{"formula": "C11H12Cl2", "sg": "P-1", "xc": "r²SCAN+rVV10", "VB1–VB2 splitting [eV]": 0.15}